compound & space group & system & method & remark & conduction band minimum below the vacuum level [eV] \\
\hline
(110) monoclinic Ba4 I4 Te1 surface & C2/m & slab thickness = 9.2 Å & HISS+SOC & doubtful: this k-mesh is coarse for a metal & 2.48 \\
(100) tetragonal Cs2 F4 V1 surface & I4/mmm & slab thickness = 6.3 Å & HSE03 & not the ground state & 0.99 \\
(010) double perovskite Ca2MgWO6 surface & - & slab thickness = 8.3 Å & r²SCAN & - & 3.33 \\
SnGeBi2Se5 & Cm & (010) surface, 11.6 Å film & HSE06 & - & 3.53 \\